Calculations on monoclinic Na6Ga2As3P (Cm) with DFT-PBEsol yield a formation energy of -0.41 eV per atom. With DFT (LDA), we obtain for CdZn3Se3Te (Pmm2) a formation energy of -0.56 eV per atom.